First-principles data

* low-density amorphous InGaZnO4 (5.53 g/cm³), Ga atom (bonded to 4 O; 4.00 Å from the defect) at interstitial H (charge +1; as a hydroxyl; nearest metals Ga at 2.4 Å, In at 2.7 Å, Ga at 2.8 Å, Zn at 2.9 Å and Ga at 2.9 Å): DFT-r2SCAN (remark: such values missed their lab check; a learned potential made the glass) quadrupole coupling C_Q of ⁷¹Ga 12.9 MHz, field-gradient asymmetry η 0.73